HSE06 (relaxed in HSE06) gives interstitial H in amorphous InGaZnO4 (cooled at 270 K/ps) (Fermi level at the conduction band minimum, against ½H2) (remark: a learned potential made the glass; not checked against measurements; some of its traps are shallow in r2SCAN, and may ionise in a larger cell) a standard deviation of the defect formation energy across sites (q = -1) of 0.46 eV.